Formula, Space group, Theory, Remark, Result
Pnma TiSi(001) on P-3m1 MgO2H2(0001), -, r2SCAN+rVV10 with HSE06 band edges, this method failed a lab check: a barrier's change between two metals on one substrate, electron injection barrier 1.97 eV; hole injection barrier 4.57 eV
hafnium titanium zinc boride (Hf2Ti3ZnB8), R-3m, DFT-PBEsol, -, B0 204 GPa